DFT results

compound & space group & case & method & remark & result & experiment \\
\hline
WPI & P6_3mc, #186 & nanosheet, number of layers: 1 & r2SCAN+rVV10 & - & work function Φ 3.0 eV & - \\
Ti2WSi6 & C222 & (001) surface, 19.4 Å film & GGA-PBEsol & - & E_surf 2.2 J m-2 & - \\
MgCd3Te4 & R3m & (11-20) surface, 11.5 Å film & PET-OMat-S (machine-learned potential) & - & E_surf 0.2 J m-2 & - \\
Ta2O5(0 1 0) surface & Cmmm, #65 & 19.7 Å slab & GGA-PBE & - & average nearest-neighbor distance 1.945 angstrom; film thickness (nucleus to nucleus) 17.68 angstrom; minimum nearest-neighbour distance 1.894 angstrom & - \\
Ge3Si2C & Imm2, #44 & Bi_Ge center (next to 2 C), 6.67% Bi doping & PBE+D3(BJ) & - & D(E) averaged from about 0.4 eV below to about 0.4 eV above EF 0.114 states/eV per atom & - \\
NaZnAs & P4/nmm, #129 & Vac_Zn⁰ center, 24-atom supercell at +2.25% (001) epitaxial strain & LDA & doubtful & net spin magnetic moment per cell 0.242 μ_B; highest spin moment of any atom 0.016 μ_B & - \\
TaWN2(1 0 0) surface & Pmn2_1, #31 & 7.6 Å slab & r²SCAN & - & D(E) averaged from about 0.2 eV below to about 0.2 eV above EF 0.367 states/eV per atom & - \\
Ga3PAsSb(11-20) surface & P3m1, #156 & 8.2 Å slab & LDA & - & electron affinity χ 4.0 eV & - \\
W2Mo(1 1 0) surface & Cmme, #67 & 5.1 Å slab & r²SCAN & - & work function Φ 4.3 eV & - \\
wurtzite ZnSe(10-10) surface & - & 3.5 Å slab & GGA-PBEsol & doubtful: it includes the strain energy of another functional's geometry & E_surf 0.3 J m-2 & ZnSe (F-43m): surface energy 0.6 J/m² ((110) face, fracture energy, fracture experiments) \\
AgCu2AuSn2 & I4mm & - & GGA-PBE & - & ΔHf 0.0 eV per atom & - \\
NaLaCd4P4 & P2/m, #10 & - & GGA-PBEsol & - & lattice constant a 7.010 angstrom; lattice constant b 4.287 angstrom; c-axis lattice parameter 7.408 angstrom; crystallographic density Dx 5.486 g/cm³; average nearest-neighbor distance 2.668 angstrom; conventional unit cell angle β 90.52 degrees & - \\
Sn2SeTe(11-20) surface & R-3m, #166 & 8.7 Å slab & SevenNet-0 (machine-learned potential) & - & E_surf 0.2 J m-2 & - \\
ReCrO6 & - & nanosheet & GGA-PBE & - & lattice constant a 3.724 angstrom; lattice constant b 3.695 angstrom; average nearest-neighbor distance 1.767 angstrom; vertical distance between the top and bottom atoms 6.070 angstrom; mean shortest distance from Cr to any other atom 1.559 angstrom & - \\
Nb2WMo(0 1 0) surface & Cmm2, #35 & 9.2 Å slab & GGA-PBE & - & E_surf 2.6 J m-2 & - \\
PtCuAl3 & P3m1, #156 & Al_Cu⁰ center, 30 atoms/cell & GGA-PBEsol & - & D(E) averaged from about 0.4 eV below to about 0.4 eV above EF 0.251 states/eV per atom & - \\